* TaN(101̄1) surface reaction C₂H₆* → C₂H₅* + H* (ε phase, N-terminated slab): r²SCAN+rVV10//rev-vdW-DF2 (remark: not checked against measurements) reaction energy (each species adsorbed separately) -1.09 eV